Simulation summary

vacuum-separated HfO2 (111) slab containing 5 cation planes and constructed from the cubic structure (space group Fm-3m), symmetry-restricted, without adsorbates
functional: r2SCAN+rVV10
remark: not checked against measurements
energy of the crystal that it was cut from relative to the bulk monoclinic (P21/c) phase: 203.1 meV per cation